the reaction FeI(CO)2(g) + e⁻ → FeI(CO)⁻(g) + CO⁺(g) + e⁻ was studied in r²SCAN-D4//ωB97X-D3(BJ) (remark: not checked against measurements), where its thermochemical threshold energy at 0 K equals 13.40 eV.

An O atom (neighbours Ga at 1.89 Å (which has 3 O), Zn at 2.02 Å (4 O), Zn at 2.04 Å (4 O), In at 2.26 Å (6 O); 2.75 Å from the defect) at interstitial H (charge -1; as H on metal; nearest metals Ga at 1.6 Å, Ga at 2.5 Å, Zn at 2.8 Å, Zn at 2.9 Å and Zn at 3.4 Å) in amorphous In-Ga-Zn oxide (In:Ga:Zn = 1:3:2) was studied in r2SCAN meta-GGA (remark: not checked against measurements; a learned potential made the glass; usually not the lowest form at this charge; includes a lasting rearrangement of the glass; without the cell's charged background, about 0.2 eV higher per unit of positive charge; with the core hole its sign may differ), where its initial-state O 1s binding-energy shift (relative to its element's mean in the defect-free film) equals 0.06 eV and its initial-state O 1s binding-energy shift (relative to the same atom without the defect) equals -0.40 eV.

The band of the N-H stretch of weakly hydrogen-bonded NH bonded to three Al (one mode per cell) at the reacting site before the step N-H* + MoO2Cl2 → N-MoO2Cl* + HCl on AlN(10-10) fully covered with Al–NH2 and N–H groups (one adsorbate per top-layer Al or N) (simulation cell of 0.9 nm²) was studied in r²SCAN+rVV10, where its mean length of the stretching bonds equals 1.029 Å, its Cartesian force constant between the bond's two atoms (along the bond) equals 36.1 eV/Å² and its hydrogen-bond length from H to N equals 2.24 Å.

the gas-phase reaction InMe2(NiPr2) → InHMe2 + iPrN=CMe2 was studied in transition-state theory on ωB97M-V//PBE0-D3(BJ) (remark: not checked against measurements), where its log10 of the high-pressure rate constant in s⁻¹ (200 °C) equals -0.8, its log10 of the high-pressure rate constant in s⁻¹ (300 °C) equals 1.7 and its log10 of the high-pressure rate constant in s⁻¹ (400 °C) equals 3.4.

substitutional H at a site 2.2 Å below the W(110) surface (H sits at the side of the vacancy, whose formation is included) was studied in rev-vdW-DF2, where its height of H above the clean surface's top atoms equals -0.95 Å, its displacement of H from the lattice site equals 1.29 Å, its distance from H to the nearest W equals 1.93 Å, its Bader charge of H equals -0.36 e and its largest displacement of a host atom equals 0.11 Å.

the reaction NH2NH* → NH2* + NH* on Mo/N-terminated β-Mo2N(001) was studied in harmonic transition-state theory on r²SCAN+rVV10//rev-vdW-DF2 (remark: the same calculation in rev-vdW-DF2 missed its lab check on barriers), where its log10 of the forward rate constant in s⁻¹ (200 °C) equals 7.2, its log10 of the forward rate constant in s⁻¹ (300 °C) equals 8.3, its log10 of the forward rate constant in s⁻¹ (400 °C) equals 9.1 and its log10 of the backward rate constant in s⁻¹ (300 °C, per site at unit coverages) equals -9.0.

a short-circuited capacitor of tetragonal P4mm BaTiO3(001) with TiC(001) electrodes (17 cation planes thick, ending in BaO, rock-salt TiC strained to fit the film, abrupt single-domain model, planes counted from the interface that the polarization points away from) was studied in r²SCAN+rVV10 (remark: not checked against measurements; the electrode is strained by up to 8.2%), where its mean cation Bader charge in cation plane 13 equals 1.56 e, its mean cation Bader charge in cation plane 14 equals 2.28 e, its mean cation Bader charge in cation plane 15 equals 1.56 e, its mean cation Bader charge in cation plane 16 equals 2.27 e and its mean cation Bader charge in cation plane 17 equals 1.53 e.

Within r²SCAN ΔSCF on r²SCAN+rVV10 geometries, a C atom (bonded to O and 2 C, and to N of the surface) of intact adsorbed hexafluoroacetylacetone (enol) on β-Si3N4 (0001) facet functionalized with NH2 at 6.0/nm² and NH at 6.0/nm² (θ = 0.67 nm⁻²) (remark: its lab check passed, but had no case like this; at best metastable, as a reacted form is lower) is found to have a core-level C 1s binding energy (from the vacuum level of the adsorbate-free surface, calibrated to one measured line) of 292.02 eV.

ScRh3 (space group Pm-3m) (r2SCAN structure) was studied in r2SCAN meta-GGA, where its ballistic conductance per area (across the (001) plane) equals 1.03 ×10¹⁵ S/m², its ballistic conductance per area (across the (110) plane) equals 0.988 ×10¹⁵ S/m² and its ballistic conductance per area (across the (111) plane) equals 0.990 ×10¹⁵ S/m².

Y solute atom at an Ga lattice site, coherent TB on (111), in gallium antimonide (GaSb) (space group F-43m) (rotation twin, q = 0) was studied in HSE06 on r²SCAN geometries (remark: not checked against measurements), where its segregation energy (on the site nearest the fault plane, negative if bound) equals -0.072 eV and its segregation energy (on the lowest site near the fault, negative if bound) equals -0.091 eV.

The bound vacancy–oxygen pair in copper (Cu) (space group Fm-3m) (O coordinated by 4 Cu) was studied in PBEsol on rescaled r²SCAN geometries (remark: not checked against measurements), where its binding energy of interstitial O to the vacancy (positive if they attract, without zero-point energy) equals 0.99 eV and its binding energy of interstitial O to the vacancy (positive if they attract, with zero-point energy from r2SCAN) equals 1.02 eV.

An In atom (bonded to 4 O at 2.06 to 2.24 Å) in amorphous phase of In-Ga-Zn-O with 2:1:1 cation stoichiometry (undefected host, quenched structure no. 2) was studied in r²SCAN with semicore states (remark: such values missed their lab check, which had only other elements; a learned potential made the glass), where its quadrupole coupling C_Q of ¹¹⁵In equals 337 MHz.

a wurtzite ZnO (11-20) slab model (space group P63mc, 10 cation layers, no substrate) (with 1 NH in place of 1 O per face in a 29 Å² surface unit cell) was studied in LDA on r²SCAN+rVV10 geometries (remark: not checked against measurements), where its surface energy (mean of both faces, relative to the crystal and free NH3 and H2O at 0 K) equals 1.32 J/m2, its energy relative to the bulk wurtzite (P63mc) phase and free NH3 and H2O at 0 K equals 239.8 meV per cation and its energy change from the bare film (per O replaced by NH, taking up NH3 and giving off H2O, negative if favorable) equals 0.184 eV.

Within GGA-PBEsol, polar orthorhombic (Pca21) HfO2 with Sn on 3.12% of the cation sites and uncompensated vacancies on 1.56% of the O sites (stress-free, one quasi-random Hf31SnO63 cell, single domain, axis 1 the long one and 3 along the polarization as counted from fluorite) (remark: not checked against measurements) is found to have a piezoelectric constant e33 of -1.24 C/m², a piezoelectric constant e31 of -1.59 C/m², a piezoelectric constant e32 of -1.50 C/m², a piezoelectric constant e15 of -0.26 C/m² and a piezoelectric constant e24 of 0.67 C/m².

Within TASK on r²SCAN geometries, Zn-doped GaAs (F-43m, 3.4×10²⁰ cm⁻³, 1.56% of Ga sites substituted) (periodic charge-neutral doping, pristine r2SCAN lattice constants, SOC not included) (remark: the same calculation in HSE06 missed its lab check) is found to have a calculated change in the band gap on doping (between the host-like band edges) of -0.023 eV.

Within optB88-vdW on rev-vdW-DF2 geometries, an ordered monolayer of the thiol C12H10S (R-SH → RS* + ½ H2, R = biphenyl-4-yl) on bare Mo(110) (remark: not checked against measurements; a small difference, which magnifies errors) is found to have a reaction energy per added molecule (on going from 3.58 to 4.09 per nm², negative if favourable) of -2.5 eV and a reaction energy per added molecule (on going from 4.09 to 4.77 per nm², negative if favourable) of -4.1 eV.

the gas-phase dissociation InH(NMe2)⁺ → InH + NMe2⁺ was studied in ωB97M-V//ωB97X-D3(BJ) (remark: not checked against measurements; a ground state's spin is unsure; the ion is taken intact, though it has a lower isomer), where its dissociation energy at 0 K equals 3.41 eV.

Within PBE0-D3(BJ)//ωB97X-D3(BJ), the reaction RhBr(CO)(g) + e⁻ → RhBr⁻(g) + CO⁺(g) + e⁻ (remark: not checked against measurements) is found to have a thermochemical threshold energy at 0 K of 14.43 eV.

the gas-phase reaction SiBr3Cl → SiBr3 + Cl was studied in r²SCAN-D4//PBE0-D3(BJ) (remark: not checked against measurements), where its reaction enthalpy at 298 K equals 423.4 kJ/mol.

Within PBEsol on HSE06 geometries, the model's 125 Si atoms bonded to four Si in the Si in a stack of SiO2/Si(111) stack (structure 2) (remark: atoms' shifts narrowly missed their lab check; one small model of the interface; the frozen core made Si's shifts 12% too large in test molecules) is found to have a mean initial-state Si 2p binding-energy shift (relative to the mean line inside the Si) of -0.05 eV, a lowest initial-state Si 2p binding-energy shift (relative to the mean line inside the Si) of -0.62 eV and a highest initial-state Si 2p binding-energy shift (relative to the mean line inside the Si) of 0.19 eV.

Within RPBE + a wind-force scattering model, the jump of one host Al atom into a neighboring Al vacancy in ZrAl (space group Cmcm) (2.64 Å jump with fractional vector 0, -0.14, 0.5) (remark: the same calculation in r2SCAN missed its lab check; not relaxed in its magnetic state; its sign is often wrong in transition metals) is found to have an electron-wind coefficient K, the wind's effective charge times the resistivity (negative if pushed along the electron flow) (current along the jump) of -122 μΩ cm.

gaseous IrCl(CO) (name: carbonylchloroiridium) was studied in PBE0-D3(BJ)//ωB97X-D3(BJ) (remark: the singlet is spin-contaminated, so the true gap is probably about twice this), where its electronic energy of the singlet relative to the triplet equals 0.25 eV.

Within ωB97M-V, the gas-phase reaction TaEt5 → TaHEt4 + C2H4 is found to have a magnitude of the transition state's imaginary frequency of 76 cm-1, a C-H distance in the transition state (breaking bond) of 2.056 Å, a Ta-C distance in the transition state (breaking bond) of 2.631 Å and a Ta-H distance in the transition state (forming bond) of 1.784 Å.

Within r2SCAN meta-GGA, B on Si's site next to interstitial Li in diamond cubic Si (space group Fd-3m) (charge 0, C3v symmetry, atom: the defect's Li, with 1 B and 9 Si as neighbours) is found to have an on-site force constant (stiffest axis, with all other atoms held) of 4.76 eV/Å², an on-site force constant (middle axis, with all other atoms held) of 4.71 eV/Å² and an on-site force constant (softest axis, with all other atoms held) of 4.51 eV/Å².